Simulation summary

GW (G0W0 from r2SCAN) gives monoclinic zirconium molybdenum oxide ZrMo2O8 (C2/c) (+1% strain applied along the [100] axis) a calculated minimum direct band gap of 4.691 eV.